Computed values

DFT-HSE06 run on La6TcO12 (R-3) finished: theoretical band gap = 1.61 eV